First-principles data

According to r2SCAN, SnMgLaCa in F-43m has a spectral reflectance R(λ) at 450 nm of 64 %, a spectral reflectance R(λ) at 550 nm of 56 %, a spectral reflectance R(λ) at 633 nm of 48 % and a spectral reflectance R(λ) at 650 nm of 48 %. At the r²SCAN+rVV10 level, Ta<sub>2</sub>CsS<sub>4</sub> in Pnnm shows a spectral reflectance R(λ) at 450 nm of 32 %, a spectral reflectance R(λ) at 550 nm of 26 %, a spectral reflectance R(λ) at 633 nm of 24 % and a spectral reflectance R(λ) at 650 nm of 24 %. At the r2SCAN level, Rh<sub>2</sub>SrAs<sub>2</sub> in P4/nmm shows a spectral reflectance R(λ) at 450 nm of 42 %, a spectral reflectance R(λ) at 550 nm of 47 %, a spectral reflectance R(λ) at 633 nm of 51 % and a spectral reflectance R(λ) at 650 nm of 53 %. At the r2SCAN level, Y2Ag4Zn3 in Fmmm shows a spectral reflectance R(λ) at 450 nm of 53 %, a spectral reflectance R(λ) at 550 nm of 51 %, a spectral reflectance R(λ) at 633 nm of 61 % and a spectral reflectance R(λ) at 650 nm of 63 %. According to r2SCAN, SnCd<sub>2</sub>Li<sub>4</sub> in R-3m has a spectral reflectance R(λ) at 450 nm of 42 %, a spectral reflectance R(λ) at 550 nm of 39 %, a spectral reflectance R(λ) at 633 nm of 57 % and a spectral reflectance R(λ) at 650 nm of 59 %. At the r2SCAN level, Al<sub>2</sub>Ga<sub>5</sub>Mg<sub>5</sub> in C2/m shows a spectral reflectance R(λ) at 450 nm of 80 %, a spectral reflectance R(λ) at 550 nm of 79 %, a spectral reflectance R(λ) at 633 nm of 79 % and a spectral reflectance R(λ) at 650 nm of 79 %. According to r2SCAN, PtUGe in Imm2 has a spectral reflectance R(λ) at 450 nm of 49 %, a spectral reflectance R(λ) at 550 nm of 50 %, a spectral reflectance R(λ) at 633 nm of 51 % and a spectral reflectance R(λ) at 650 nm of 51 %. At the r2SCAN level, Ca3Au2Zn2As4 in P-3m1 shows a spectral reflectance R(λ) at 450 nm of 44 %, a spectral reflectance R(λ) at 550 nm of 45 %, a spectral reflectance R(λ) at 633 nm of 39 % and a spectral reflectance R(λ) at 650 nm of 37 %.